Computed values

- Mo3Ag (Pm-3m): PBEsol (remark: without LO-TO splitting) top zone-centre optical mode 236 cm^-1